Computed values

Al3GaSnAs2Se (Cm) | GGA-PBEsol | hole mass (harmonic mean over directions) 0.445 m_e | shear modulus (Hill average) 30.92 GPa | Young's modulus (Hill average) 78.90 GPa | highest zone-centre vibration of the computed cell 351.1 cm⁻¹ | energy of mixing from Ga4SnAs2Se and Al4SnAs2Se in the I-42m structure -0.195 meV/atom | Poisson's ratio (Hill average) 0.276
Ba3MgO4 (R-3c, #167) | r²SCAN (remark: doubtful) | hole mass (harmonic mean over directions) 1.248 m_e
Al7P2AsSb4 (R3m, #160) | GGA-PBEsol | hole mass (harmonic mean over directions) 0.237 m_e | shear modulus (Hill average) 33.41 GPa | Young's modulus (Hill average) 84.99 GPa | elastic constant C11 111.3 GPa | elastic constant C12 38.56 GPa
Mg2CuAlSe4 (I-42m, #121) | SOGGA | hole mass (harmonic mean over directions) 0.576 m_e | shear modulus (Hill average) 18.64 GPa | Young's modulus (Hill average) 50.63 GPa | elastic constant C11 73.40 GPa | elastic constant C12 52.16 GPa
Fr2Li3I5 (C2/m, #12) | r2SCAN+D3(BJ)-ATM | hole mass (harmonic mean over directions) 0.929 m_e
Mg2Ge2P3Bi (C2, #5) | GGA-PBEsol | hole mass (harmonic mean over directions) 0.198 m_e | shear modulus (Hill average) 23.47 GPa | Young's modulus (Hill average) 61.61 GPa | highest zone-centre vibration of the computed cell 366.6 cm⁻¹ | Poisson's ratio (Hill average) 0.312 | longitudinal speed of sound in a polycrystal 4.504 km/s
ordered Sc0.5In0.5N (Amm2, #38) | r²SCAN | hole mass (harmonic mean over directions) 0.679 m_e
AgBa2TlI6 (R3) | r2SCAN+D4 | hole mass (harmonic mean over directions) 0.920 m_e
RbMgH2F (P4/mmm, #123) | DFT-LDA | hole mass (harmonic mean over directions) 0.561 m_e | shear modulus (Hill average) 40.41 GPa | Young's modulus (Hill average) 96.45 GPa | elastic constant C11 82.88 GPa | elastic constant C12 29.25 GPa
SrSiTeO6 (P-6c2, #188) | r2SCAN+D3(BJ)-ATM | hole mass (harmonic mean over directions) 2.368 m_e
YPdP (F-43m, #216) | r²SCAN | hole mass (harmonic mean over directions) 0.153 m_e
LuInGa2N4 (I-4, #82) | r²SCAN | hole mass (harmonic mean over directions) 1.556 m_e
FrRbCuAgTe2 (C2/m) | SCAN+rVV10 | hole mass (harmonic mean over directions) 0.145 m_e
CdZn2S3 (P3m1), +2.4% biaxial strain in the (11-20) plane, other dimensions held | GLLB-SC | hole mass (harmonic mean over directions) 0.512 m_e
BaAl2Se2Te2 (Cccm, #66) | MVS | hole mass (harmonic mean over directions) 0.713 m_e
CsRbCa2Bi2 (P4mm, #99) | v2-sregTM (remark: doubtful) | hole mass (harmonic mean over directions) 2.315 m_e